Calculated properties

Q: What does r²SCAN give for ordered Hg0.5Zn0.5I2 in P-4m2?
A: The electron DOS mass is 0.28 m0, the minimum directional electron effective mass is 0.29 m0, the electron effective mass in the heaviest direction is 0.33 m0, the energy separation to the next conduction band at the CBM is 1.37 eV, the hole density-of-states effective mass is 2.84 m0 and the lowest hole effective mass in any crystal direction is 1.01 m0.

Q: What does r²SCAN give for chromium sulfide bromide in P42/mmc?
A: The electron DOS mass is 0.44 m0, the minimum directional electron effective mass is 0.10 m0, the electron effective mass in the heaviest direction is 2.49 m0, the energy separation to the next conduction band at the CBM is 0.28 eV, the hole density-of-states effective mass is 1.21 m0 and the lowest hole effective mass in any crystal direction is 0.38 m0.

Task: estimate the r²SCAN result for Be2 Li2 Si1 Te5 in C2.
Answer: electron DOS mass 1.52 m0, minimum directional electron effective mass 0.59 m0, electron effective mass in the heaviest direction 1.49 m0, energy separation to the next conduction band at the CBM 0.75 eV, hole density-of-states effective mass 0.69 m0 and lowest hole effective mass in any crystal direction 0.26 m0

Q: What does r2SCAN+rVV10 give for MgSb2Se4 in Fd-3m?
A: The electron DOS mass is 0.98 m0, the minimum directional electron effective mass is 0.25 m0, the electron effective mass in the heaviest direction is 0.25 m0, the energy separation to the next conduction band at the CBM is 0.26 eV, the hole density-of-states effective mass is 2.98 m0 and the lowest hole effective mass in any crystal direction is 0.65 m0.

Task: estimate the r²SCAN result for magnesium germanium nitride in I-42d.
Answer: electron DOS mass 0.25 m0, minimum directional electron effective mass 0.24 m0, electron effective mass in the heaviest direction 0.27 m0, energy separation to the next conduction band at the CBM 0.74 eV, hole density-of-states effective mass 1.32 m0 and lowest hole effective mass in any crystal direction 0.87 m0

Q: What does r²SCAN give for As2 Ca1 Mn1 Zn1 in P3m1?
A: The electron DOS mass is 2.01 m0, the minimum directional electron effective mass is 0.53 m0, the electron effective mass in the heaviest direction is 4.38 m0, the energy separation to the next conduction band at the CBM is 0.21 eV, the hole density-of-states effective mass is 0.55 m0 and the lowest hole effective mass in any crystal direction is 0.28 m0.

Q: What does r2SCAN+D4 give for H1 Hf1 Nb1 S4 in P3m1?
A: The electron DOS mass is 3.17 m0, the minimum interband spacing to the next-higher band over near-edge electron states is 1.06 eV, the minimum directional electron effective mass is 0.35 m0, the energy separation to the next conduction band at the CBM is 1.20 eV, the hole density-of-states effective mass is 1.60 m0 and the smallest energy separation to the next band among states near the valence band maximum is 0.00 eV.

Q: What does r2SCAN+rVV10 give for GaGeSe in P-3m1?
A: The electron DOS mass is 0.12 m0, the minimum directional electron effective mass is 0.10 m0, the electron effective mass in the heaviest direction is 0.14 m0, the energy separation to the next conduction band at the CBM is 1.16 eV, the hole density-of-states effective mass is 1.57 m0 and the lowest hole effective mass in any crystal direction is 0.28 m0.